Calculated properties

According to DFT-HSE06, interstitial H near the interface of amorphous Al2O3 on β-Ga2O3(-201) (z = 1.1 Å into a-Al$_2$O$_3$ (z = 0 at interface 2), nearest bonded atoms 1 O at q = +1 and 1 Ga at q = -1) (remark: one site in one model; one charge is only metastable; the H stays a proton, with its electrons on the stack's own atoms; this method missed its lab check) has a transition level above valence band of β-Ga2O3 (+1/0) of 5.30 eV, a transition level below conduction band of β-Ga2O3 (+1/0) of -1.11 eV, a transition level above valence band of amorphous Al2O3 (+1/0) of 4.59 eV and a transition level below conduction band of amorphous Al2O3 (+1/0) of 0.85 eV.